DFT results

α-cristobalite SiO2(101) with 4.9 Si-CH3 per nm², etch step (*O)3Si(CH3) + HCl(g) → (*O)2SiCl(CH3) + *OH (HCl breaking the Si-O back bond), lateral cell size: 1.63 nm²
functional: RPBE//r2SCAN+rVV10
remark: r2SCAN+rVV10 missed its lab check on barriers
Ea (from the adsorbed state): 1.74 eV
TS energy relative to isolated reactants: 1.77 eV
back-reaction barrier: 0.52 eV